Simulation summary

When monoclinic La₂CoPtO₆ (lanthanum cobalt platinum oxide) in P2₁/c is calculated with r2SCAN+U, the EFG V_zz (La) is -11.4 ×10²¹ V/m², the η of the EFG at La is 0.39, the magnitude of the La quadrupole coupling constant is 56.9 MHz, the highest La NQR frequency is 12.0 MHz, the EFG V_zz (Co) is 8.91 ×10²¹ V/m² and the η of the EFG at Co is 0.34. When tetragonal TiNi₉Ge₂ (titanium nickel germanide) in P4/mmm is calculated with r2SCAN, the EFG V_zz (Ti) is 1.02 ×10²¹ V/m², the η of the EFG at Ti is 0.00, the magnitude of the Ti quadrupole coupling constant is 6.10 MHz, the highest Ti NQR frequency is 1.31 MHz, the EFG V_zz (Ge) is 0.48 ×10²¹ V/m² and the η of the EFG at Ge is 0.00. When ZrVO4 in C2/m is calculated with r2SCAN+U, the EFG V_zz (Zr) is -4.72 ×10²¹ V/m², the η of the EFG at Zr is 0.43, the magnitude of the Zr quadrupole coupling constant is 20.1 MHz, the highest Zr NQR frequency is 5.83 MHz, the EFG V_zz (V) is 5.54 ×10²¹ V/m² and the η of the EFG at V is 0.51. When orthorhombic Pt₂Cu₂Au intermetallic in Cmmm is calculated with r2SCAN, the EFG V_zz (Cu) is 0.98 ×10²¹ V/m², the η of the EFG at Cu is 0.90, the magnitude of the Cu quadrupole coupling constant is 5.19 MHz and the highest Cu NQR frequency is 2.93 MHz.